Calculated properties

According to HSE06 with spin-orbit coupling where it matters, at 300 K, β-yttrium disilicate has a m*_DOS,e (HSE06) of 0.54 mₑ.
According to r2SCAN, MgSc2NbN4 (201) in Cmmm, orthorhombic has a work function Φ of 2.48 eV.
According to r2SCAN, Fe2HfAl in Fm-3m, cubic has a largest atomic magnetic moment of 2.22 μB, a magnetization of 0.00 T, a magnitude of the spin polarisation of the Fermi-level density of states of 0.00 % and a FM stabilisation energy against the most favourable competing order of -46 meV per magnetic atom.
According to r2SCAN, Hf2S3 in Fddd, orthorhombic has an atomic volume of 19.8 Å³/atom.
At the r2SCAN level, ZrAgHg in Pnma, orthorhombic shows an E_form of -0.09 eV per atom.
At the HSE06 level, CaMn2As2 in P-3m1, trigonal shows a theoretical minimum direct energy gap of 2.14 eV.
At the r2SCAN level, CaLaScHfO6 (111) in P2_1, monoclinic shows a surface energy γ of 1.41 J/m^2.
According to r2SCAN, double perovskite La2MgGeO6 has an atomic volume of 11.7 Å³/atom.
At the r2SCAN level, NaPd3O4 in Pmmm shows an atomic volume of 11.8 Å³/atom.
At the r2SCAN level, Ca3Ag6As4S12 in R3, rhombohedral shows a theoretical band gap of 2.45 eV.
At the HSEsol level, Pb31PtSe32 in P4/mmm, tetragonal shows a crystal density of 8.43 g/cm3 and an energy above the lowest-energy combination of other phases of 34 meV/atom.
At the r2SCAN level, TiTaW3Hg in P4/nmm, tetragonal shows an E_form of -0.07 eV per atom.
According to HSE06, Cs8Pb7SnO12 in P2_1/m, monoclinic has an atomic volume of 29.2 Å³/atom.
At the HSE06 level, Sr3Ta2O8 in C2/c, monoclinic shows a theoretical band gap of 5.67 eV.
At the r2SCAN level, a neutral tungsten vacancy (V(W)) in CaY4W2O12 in C2/m, monoclinic shows a M_tot(with vacancy) − M_tot(pristine) of 0.00 μB.
At the r²SCAN+rVV10 level, MgAl2Ge4As2Te2 in P-3m1 shows an E_form of -0.37 eV per atom.
According to r2SCAN, Ni12ZnSb3 in P4/mmm has a crystal density of 9.68 g/cm3, an energy above the lowest-energy combination of other phases of 20 meV/atom, an atomisation energy per atom of 4.17 eV per atom and a DOS(EF) of 0.63 per eV per atom.
At the a learned potential, on a structure that the potential relaxed and DFT didn't level, BaLa2Ni2B2ON2 in I4/mmm, tetragonal shows a mean atomic volume of the structure optimised with a machine-learned potential and not with DFT of 14.47 Å³/atom, a MLIP formation energy (MLIP-relaxed structure, no DFT relaxation) of -1.313 eV per atom and an energy relative to competing phases from a machine-learning potential, on a geometry optimized with the potential but not with DFT of 56 meV/atom.
At the r2SCAN level, PrPaO4 in Pbcm, orthorhombic shows a crystal density of 8.04 g/cm3 and an energy above the lowest-energy combination of other phases of 195 meV/atom.
At the r2SCAN level, TmZrGa4 in I-4m2, tetragonal shows an atomic volume of 18.6 Å³/atom.
At the r²SCAN+rVV10 level, LiVO2(OH)2 in P2_1, monoclinic shows an atomic volume of 9.4 Å³/atom.
At the r²SCAN+rVV10 level, Ta3WS8 in Pma2, orthorhombic shows an E_form of -1.09 eV per atom.
At the r2SCAN level, Gd2NH3 in I-42d, tetragonal shows an atomic volume of 13.4 Å³/atom.
According to r2SCAN, needle-like SrHfSe3 in Pnma has a theoretical band gap of 1.40 eV.